Crystal  Symmetry  System  Functional  Remark  Result
the reaction Ni(iPr-amd)* → Ni(CH3CH(CH3)NC(CH3)NC(CH3)CH3)* + H* on Al-terminated NiAl(100)  -  iPr-amd: N,N'-diisopropylacetamidinate  optB88-vdW//rev-vdW-DF2  this method puts whole depositions too far uphill  energy change of the surface reaction, each species adsorbed on its own -0.22 eV
amorphous In-Ga-Zn-O (In:Ga:Zn = 3:1:1)  -  O atom (bonded to 3 In; to 4 In without the defect; 1.82 Å from the defect) at interstitial H (charge -1; as a hydroxyl; nearest metals In at 2.7 Å, In at 2.7 Å, In at 2.7 Å, In at 2.8 Å and Ga at 3.1 Å)  DFT (r2SCAN)  not checked against measurements; a learned potential made the glass; metals trap two of the electrons, and in HSE06 such forms are almost never as stable as charge +1; includes a lasting rearrangement of the glass; without the cell's charged background, about 0.2 eV higher per unit of positive charge; with the core hole its sign may differ  O 1s BE shift (initial state only) vs. mean O BE of the defect-free film -0.47 eV; initial-state oxygen 1s core-electron binding energy minus that of the same atom without the defect -1.36 eV
bare Nb(110)  -  ordered monolayer of the thiol C6H6S (R-SH → RS* + ½ H2, R = phenyl), 5.21 molecules per nm², 2 per cell  optB88-vdW on rev-vdW-DF2 geometries  not checked against measurements; noisy by about 0.05 eV  substrate workfunction (WF) before SAM deposition 4.71 eV
wurtzite GaN  P63mc  P on N's site next to P on N's site, charge +1, spin 1/2, about Cs symmetry  DD-PBE0 on HSE06 geometries  this charge is never the stable one  total net spin on gallium atoms 0.17 electrons; total net spin on nitrogen atoms 0.28 electrons; total net spin on phosphorus atoms 0.55 electrons
Al2O3 on the cation-terminated (001) face of In0.5Ga0.5As  -  As atom (bonded to 1 Ga at 2.52 Å and 2 In at 2.59 to 2.63 Å; 2.7 Å from the defect's centre; 1.9 Å into the In0.5Ga0.5As from the interface) at a Ga dangling bond (backed by two As and one O) with Si in place of the Ga (charge 0; 0.2 Å into the In0.5Ga0.5As from the interface) in a stack  HSE06 ΔSCF  atoms' shifts narrowly missed their lab check; one small model of the interface; the alloy is an ordered stand-in  As 3d XPS chemical shift relative to the average binding energy inside defect-free In0.5Ga0.5As 0.04 eV
a-In-W-O (In:W = 5:1) containing an H_i defect  -  mean over samples  HSE06 (relaxed in HSE06) + transition-state theory with r²SCAN prefactors  a learned potential made the glass; the activation energy is too high, to judge by measurements on In-Ga-Zn oxides  activation energy for defect diffusion (charge +1, 100–400 °C) 1.31 eV
gaseous IrH(hfac)I(CO)2  -  hfac: hexafluoroacetylacetonate  ωB97X-D3(BJ)  -  net dipole moment 3.55 D
zinc-blende ZnSe  F-43m  Sb_Zn center, charge +1  hybrid DFT (HSE06)  from a small supercell, whose images affect the defect strongly  shortest Sb–Se distance around Sb (×4) 2.73 angstrom; harmonic antimony–selenium stretch constant for the 4 closest selenium atoms 4.3 eV/Å²
an O dangling bond (backed by one Si) with Cl in place of the O near the interface of SiO2 on Si0.75Ge0.25(001) strained to Si  -  5.4 Å into the amorphous SiO2 from interface 1  DFT (r2SCAN)  one site in one model; not checked against measurements  ΔE_pass vs. Cl2 and O2 molecules, Fermi level at the Si0.75Ge0.25 midgap (exothermic < 0) -0.24 eV
a-InGaZnO4 (cooling rate 3 K/ps)  -  O atom (bonded to 1 In, 1 Ga and 1 Zn; 3.66 Å from the defect) at an O vacancy with one H 2.4 Å away (charge -1; as H on metal; the missing O was bonded to 2 Ga and 1 Zn; the metals nearest to the vacant site are Zn at 1.4 Å, Ga at 1.4 Å, Ga at 2.0 Å, Zn at 3.4 Å and Zn at 3.7 Å)  DFT (r2SCAN)  such values missed their lab check; a learned potential made the glass; it may ionize in a larger cell; metals trap two of the electrons, and in HSE06 such forms are almost never as stable as charge +1  oxygen-17 quadrupolar coupling C_Q 4.55 MHz; η (EFG) 0.63
C diffusion along the coincidence interface of Mo(110) with TiN(001)  -  matched at 12:10 surface cells, rotated by 26.2°, TiN strained by -1.9% and -4.1%  DFT (r2SCAN)  this method missed its lab check; an idealized interface  energy barrier for interstitial carbon migration parallel to [-111] 2.28 eV; energy barrier for interstitial carbon migration parallel to [1-12] 2.32 eV
substitutional Rh at a site 0.3 Å below the Ru(10-11) surface  -  -  BEEF-vdW on rescaled rev-vdW-DF2 geometries  the same calculation in rev-vdW-DF2 missed its lab check on pure metals  substitutional formation energy E_form (Rh supplied by solid rhodium, Ru removed to solid ruthenium) -0.38 eV; segregation energy relative to the equivalent site 4.4 Å below the surface (negative if this site is favored) -0.37 eV
the gas-phase ligand exchange Sn(CH3)4 + SiCl(CH3)3 → Sn(CH3)3Cl + Si(CH3)4  -  -  PBE0-D3(BJ)//ωB97X-D3(BJ)  not checked against measurements  activation enthalpy at 298 K relative to the separated reactants on the singlet surface 192.9 kJ/mol
rutile (titanium dioxide)  -  Ni_Ti center, net spin 1 μB at charge -1 and 2 μB at charge -2  DFT (r2SCAN)  depends on the cell's size  generalized coordinate change ΔQ, charge states -1/-2 1.74 amu^½ Å; peak atomic displacement for the -1/-2 charge-state pair 0.12 angstrom
tetragonal-phase HfO2 (P42/nmc) with substitutional nitrogen on 3.12% of the anion sublattice and 1.56% of oxygen sites left empty as compensating vacancies  -  clamped to the polar phase's (111) plane at 0% biaxial strain, in its own lowest orientation, Hf32O61N2 cell  DFT-LDA  the same calculation in r2SCAN+rVV10 missed its lab check; the tetragonal cell is distorted, and is tetragonal only on average  energy difference from the polar Pca2_1 film, E − E_film(Pca2_1) 45.9 meV per formula unit
[Bi(C2O4)2(H2O)3]⁻ dissolved in water  -  distorted pentagonal bipyramidal, singlet, ligand bound by 4 carboxyl O; ligand, in any protonation state: oxalate  B3LYP-D4/C-PCM with no outer waters  -  maximum harmonic frequency ω_max 3836 1/cm
amorphous In-Ga-Zn-O (In:Ga:Zn = 1:1:2)  -  In atom (neighbours O at 2.06, 2.13, 2.15 and 2.23 Å; H at 1.93 Å; nearest metal Zn at 3.03 Å; 1.93 Å from the defect) at an O vacancy holding one H (charge 0; as H on metal; the missing O was bonded to 2 In and 2 Zn; nearest metals In at 2.0 Å, Zn at 2.1 Å, In at 2.2 Å, Zn at 2.2 Å and Zn at 3.5 Å)  HSE06 on r²SCAN geometries  not checked against measurements; a learned potential made the glass; this method's Ga and In couplings were 30 to 70% too small in two measured radicals; the isotropic part lacks core polarization; this form is never the stable one in HSE06  ¹¹⁵In hyperfine tensor average (A_xx + A_yy + A_zz)/3 235 MHz; A_min(¹¹⁵In) (hyperfine principal value of smallest magnitude) 221 MHz; A_mid(¹¹⁵In) (hyperfine principal value of intermediate magnitude) 223 MHz; A_max(¹¹⁵In) (hyperfine principal value of largest magnitude) 261 MHz
amorphous Ga-Zn oxide (Ga:Zn = 2:1)  -  Ga atom (with a share of the trapped electrons; neighbours O at 1.87, 1.95 and 2.01 Å; nearest metal Zn at 2.49 Å; 1.68 Å from the defect) at an O vacancy (charge 0; the missing O was bonded to 2 Ga and 1 Zn; nearest metals Zn at 1.6 Å, Ga at 1.7 Å, Ga at 2.4 Å, Ga at 3.1 Å and Ga at 3.2 Å)  LAK on r²SCAN geometries  such values missed their lab check; a learned potential made the glass  ⁷¹Ga quadrupolar coupling constant C_Q -31.7 MHz; η (EFG) 0.53
a-SiO2 with 2.1 OSi(CH3)3 and 2.1 OH per nm²  -  recoil ejection of H from the surface, kick along the outward normal to the H atom, which has 1 H-O bond to the surface and lies 3.80 Å below the highest atom, 1.45 nm² cell at 0 K, one trajectory after a recoil of 8.55 eV  r²SCAN molecular dynamics  a learned potential made the glass  height gained by the hydrogen atom after 15.12 fs 3.55 angstrom; height gained by the hydrogen atom after 18.27 fs 4.04 angstrom; height gained by the hydrogen atom after 21.54 fs 4.54 angstrom; height gained by the hydrogen atom after 24.84 fs 5.04 angstrom; height gained by the hydrogen atom after 28.13 fs 5.54 angstrom; height gained by the hydrogen atom after 31.43 fs 6.04 angstrom
the reaction CCHCHCCHC* → CCHCHC* + CHC* on Rh(111) precovered with 4.0 CO per nm²  -  1.01 nm² cell  harmonic transition-state theory on r²SCAN+rVV10//rev-vdW-DF2  the same calculation in rev-vdW-DF2 missed its lab check on clean surfaces' barriers; the slab's lower magnetic state isn't used  200 °C forward rate constant, log10(k/s⁻¹) -1.1; 300 °C forward rate constant, log10(k/s⁻¹) 1.5; 400 °C forward rate constant, log10(k/s⁻¹) 3.4; log10(k_rev/s⁻¹) at 300 °C, per site at unit coverages 2.1
α-alumina  R-3c  Mo_i center, charge +2, spin 1, about S6 symmetry, nucleus: Al with 6 O at 1.82 to 2.00 Å, 3.71 Å from the atom with the most spin, mean of 6 alike  DD-PBE0 on HSE06 geometries  -  ²⁷Al nuclear quadrupole coupling constant (NQCC) -3.00 MHz; integrated spin magnetization in the atom's Voronoi volume 0.002 electrons
polar orthorhombic (Pca21) HfO2 with uncompensated vacancies on 3.12% of the O sites  -  (111) film at 0% biaxial strain, Hf32O62 cell, uniform polarization reversal with the polar and spacer layers swapping roles  DFT (PBEsol)  not checked against measurements  end-point energy difference of the switching path (final minus initial) at fixed dopant arrangement 13.1 meV per formula unit; half of the polarisation reversal 2P_s along the c-axis 55.2 μC/cm²
amorphous In-Ga-Zn oxide (In:Ga:Zn = 3:1:2)  -  O atom (neighbours Zn at 1.98 Å (which has 4 O), Zn at 1.99 Å (5 O), In at 2.12 Å (6 O), In at 2.26 Å (5 O)), defect-free, quenched sample 6, 1 eV broadening, energy scale calibrated to ZnO's measured peak  r²SCAN with half a core hole  not checked against measurements; a learned potential made the glass  O K-edge absorption intensity at the top of peak 1 of 3 (as a cross section) 1.17 Mb; absolute height of the 2nd of 3 peaks in the oxygen K-edge absorption spectrum 0.97 Mb; O K-edge XANES intensity at the top of peak 3 of 3 (as a cross section) 0.46 Mb
amorphous In-Ga oxide (In:Ga = 1:1)  -  Ga atom (neighbours O at 1.84, 1.88 and 1.90 Å; H at 1.54 Å; nearest metal In at 3.02 Å; 1.54 Å from the defect) at an O vacancy with one H 3.7 Å away (charge -1; as H on metal; the missing O was bonded to 1 In and 2 Ga; the metals nearest to the vacant site are In at 1.5 Å, In at 2.0 Å, In at 2.4 Å, In at 3.3 Å and Ga at 3.3 Å)  LAK ΔSCF on r²SCAN geometries  not checked against measurements; a learned potential made the glass; it may ionize in a larger cell; metals trap two of the electrons, and in HSE06 such forms are almost never as stable as charge +1; without the cell's charged background, about 0.2 eV higher per unit of positive charge  gallium 2p core-level binding energy minus its mean value in the film without defects -0.19 eV